First-principles data

With PBEsol, we obtain for Cu₂Al₃ [I4/mmm, No. 139] a DOS near EF (about ±0.2 eV) of 0.338 states/eV per atom. With HSE06, we obtain for Cd₄SSe₂Te [R3m, No. 160] a DOS near EF (about ±0.2 eV) of 0.103 states/eV per atom. With PBEsol, we obtain for β-WB [Cmcm] (-1.2% uniaxial strain along [010]) a DOS near EF (about ±0.2 eV) of 0.388 states/eV per atom, an average Fermi velocity of 6.800 10⁵ m/s, a strain-induced change in total energy of 1.811 meV/atom and a uniaxial stress (tension positive) of -4.911 GPa. With HSE06, we obtain for HfV3Ga2C2 [P3m1] a DOS near EF (about ±0.2 eV) of 0.355 states/eV per atom.